Computed values

Task: estimate the DFT-PBEsol result for the band of the torsion of OH bonded to B (one mode per cell) at the reacting site before the step B-O-H* + HfCl4 → B-O-HfCl3* + HCl (earlier: BCl3 binds at O-H and loses Cl as HCl, then H2O replaces the grafted group's Cl with OH, releasing HCl (twice)) on hydroxylated (101) face of α-cristobalite SiO$_{2}$ with 4.9 OH nm⁻² present as single silanols (1.6 nm² cell) (remark: not checked against measurements).
Answer: infrared intensity (per cell, field normal to the surface) 37 km/mol